Simulation summary

RuSi in Pm-3m, Cr migration by the vacancy mechanism, on Ru's site, paired with a vacancy of Ru by RPBE on r2SCAN geometries (remark: the same calculation in r2SCAN missed its lab check; may not be converged with the cell's size; an upper bound; sensitive to the numerical settings) → diffusion activation energy at constant vacancy concentration 3.40 eV
CoSi2 in Fm-3m, Pt migration by the vacancy mechanism, starting from Pt on Si's site and a vacancy of Si, whose lowest pair has Pt moved to Co's site by optB86b-vdW on r2SCAN geometries (remark: the same calculation in r2SCAN missed its lab check; a structure wasn't relaxed in its final electronic state; an upper bound) → diffusion activation energy at constant vacancy concentration 0.97 eV
molybdenum mononitride in Pnma, #62, K diffusion via vacancies, replacing molybdenum, paired with a molybdenum vacancy, with b < c < a by RPBE on r2SCAN geometries (remark: the same calculation in r2SCAN missed its lab check; the perfect host can distort, which makes this less sure; a structure wasn't relaxed in its final electronic state) → diffusion activation energy at constant vacancy concentration 2.04 eV
pentatitanium trisilicide in P63/mcm, #193, Y diffusion via vacancies, substitutional on the Ti site, paired with V_Ti by PBEsol on r2SCAN geometries (remark: the same calculation in r2SCAN missed its lab check; an upper bound) → diffusion activation energy at constant vacancy concentration 2.74 eV
Ni2Al3 in P-3m1, Cd migration by the vacancy mechanism, on Al's site, paired with a vacancy of Al by optB86b-vdW on r2SCAN geometries (remark: the same calculation in r2SCAN missed its lab check; an upper bound) → diffusion activation energy at constant vacancy concentration 0.59 eV
tantalum hemicarbide in P-3m1, #164, vanadium diffusion via vacancies, substitutional on the Ta site, paired with V_Ta by RPBE on r2SCAN geometries (remark: the same calculation in r2SCAN missed its lab check) → diffusion activation energy at constant vacancy concentration 3.07 eV
ScAl in Pm-3m, #221, Ga diffusion via vacancies, initial configuration Ga on Sc site plus V(Sc), ground-state pair has Ga shifted to the Al site by optB86b-vdW on r2SCAN geometries (remark: the same calculation in r2SCAN missed its lab check; the whole cell distorts, so it may depend on the cell's size; an upper bound) → diffusion activation energy at constant vacancy concentration 0.93 eV
HfC in Fm-3m, Mn migration by the vacancy mechanism, on C's site, paired with a vacancy of C by RPBE on r2SCAN geometries (remark: the same calculation in r2SCAN missed its lab check) → diffusion activation energy at constant vacancy concentration 2.05 eV
RuTi in Pm-3m, #221, Ir diffusion via vacancies, substitutional on the Ru site, paired with V_Ru by RPBE on r2SCAN geometries (remark: the same calculation in r2SCAN missed its lab check; an upper bound) → diffusion activation energy at constant vacancy concentration 4.21 eV
IrAl in Pm-3m, #221, Li diffusion via vacancies, substitutional on the Ir site, paired with V_Ir by r²SCAN (remark: this method missed its lab check; the ideal crystal is unstable in this method; may not be converged with the cell's size; an upper bound) → diffusion activation energy at constant vacancy concentration 5.03 eV
vanadium aluminum carbide in P63/mmc, #194, Ir diffusion via vacancies, substitutional on the Al site, paired with V_Al by optB86b-vdW on r2SCAN geometries (remark: the same calculation in r2SCAN missed its lab check) → diffusion activation energy at constant vacancy concentration 1.10 eV
niobium nitride in P-6m2, #187, Zn diffusion via vacancies, substitutional on the N site, paired with V_N by PBEsol on r2SCAN geometries (remark: the same calculation in r2SCAN missed its lab check) → diffusion activation energy at constant vacancy concentration 2.21 eV